Simulation summary

r2SCAN+rVV10 gives C26H28CoN6O8 (P-1) a number of 2p electrons per nitrogen atom in filled states of 3.7, a band center ε_2p − E_VBM of occupied N states of -5.45 eV, a number of 1s electrons per hydrogen atom in filled states of 0.6, a band center ε_1s − E_VBM of occupied H states of -7.30 eV, a number of 3d electrons per cobalt atom in filled states of 7.2 and a band center ε_3d − E_VBM of occupied Co states of -1.78 eV.
r²SCAN gives Cu1 Mg3 Sn1 (Pmma) a number of 3d electrons per copper atom in filled states of 9.9, a centroid of the occupied Cu 3d PDOS (E_F = 0) of -3.30 eV, a number of 5s electrons per tin atom in filled states of 1.8, a centroid of the occupied Sn 5s PDOS (E_F = 0) of -7.42 eV, a number of 5p electrons per tin atom in filled states of 3.7 and a centroid of the occupied Sn 5p PDOS (E_F = 0) of -3.07 eV.
r²SCAN predicts that Ba1 In2 Sr2 (P4/mbm) has a number of 5p electrons per barium atom in filled states of 6.0, a centroid of the occupied Ba 5p PDOS (E_F = 0) of -14.34 eV, a number of 5s electrons per indium atom in filled states of 1.6, a centroid of the occupied In 5s PDOS (E_F = 0) of -5.10 eV, a number of 5p electrons per indium atom in filled states of 3.0 and a centroid of the occupied In 5p PDOS (E_F = 0) of -1.08 eV.
r2SCAN+rVV10 predicts that ordered Cs1.5Rb0.5NaAs (P3m1) has a number of 5p electrons per cesium atom in filled states of 5.9, a band center ε_5p − E_VBM of occupied Cs states of -9.59 eV, a number of 4p electrons per rubidium atom in filled states of 6.0, a band center ε_4p − E_VBM of occupied Rb states of -12.27 eV, a number of 4s electrons per arsenic atom in filled states of 1.8 and a band center ε_4s − E_VBM of occupied As states of -8.39 eV.
r²SCAN predicts that As2 Cr1 Ni1 Sr1 (I-4m2) has a number of 3d electrons per chromium atom in filled states of 5.1, a centroid of the occupied Cr 3d PDOS (E_F = 0) of -2.41 eV, a number of 3d electrons per nickel atom in filled states of 8.9, a centroid of the occupied Ni 3d PDOS (E_F = 0) of -2.24 eV, a number of 4s electrons per arsenic atom in filled states of 1.7 and a centroid of the occupied As 4s PDOS (E_F = 0) of -11.55 eV.
r²SCAN predicts that YScZn2 (P4/mmm) has a number of 4d electrons per yttrium atom in filled states of 2.7, a centroid of the occupied Y 4d PDOS (E_F = 0) of -1.86 eV, a number of 3d electrons per scandium atom in filled states of 2.0, a centroid of the occupied Sc 3d PDOS (E_F = 0) of -1.47 eV, a number of 3d electrons per zinc atom in filled states of 9.9 and a centroid of the occupied Zn 3d PDOS (E_F = 0) of -7.23 eV.
r²SCAN gives Er2 Pt1 (Pnma) a number of 5d electrons per erbium atom in filled states of 2.1, a centroid of the occupied Er 5d PDOS (E_F = 0) of -2.13 eV, a number of 5d electrons per platinum atom in filled states of 8.9 and a centroid of the occupied Pt 5d PDOS (E_F = 0) of -3.74 eV.
r²SCAN gives chopinite Mg3(PO4)2 a number of 3p electrons per phosphorus atom in filled states of 1.0, a band center ε_3p − E_VBM of occupied P states of -4.90 eV, a number of 2p electrons per oxygen atom in filled states of 5.2 and a band center ε_2p − E_VBM of occupied O states of -2.61 eV.